amorphous HfO2 with 6.7 OH/nm², reaction O-H* + SiH3Cl → O-SiH3* + HCl, supercell area 1.19 nm², p_gas = 10 Pa by transition-state theory on ωB97M-V//r2SCAN+rVV10 (remark: r2SCAN+rVV10 missed its lab check on sticking probabilities; a lower path may exist; one patch of a glass that a learned potential made; other bonds change too) -> log₁₀ of the net reaction rate per surface site (s⁻¹) at 150 °C, side reactions ignored -4.2, log₁₀ of the net reaction rate per surface site (s⁻¹) at 250 °C, side reactions ignored -3.3, log₁₀ of the net reaction rate per surface site (s⁻¹) at 350 °C, side reactions ignored -2.7, log₁₀ of the net reaction rate per surface site (s⁻¹) at 450 °C, side reactions ignored -2.3